Formula & Theory & Remark & Acceptor ionization energy [eV] \\
\hline
cubic GaN doped with magnesium to a concentration of 10^15.2 cm⁻³ and annealed at 800 °C after growth at 850 °C, anion share 1 and a hydrogen pressure of 10^−2 bar & HSE (33% exact exchange) & hydrogen from H2 or its compound with the anion, whichever gives it the lower chemical potential & 0.351 \\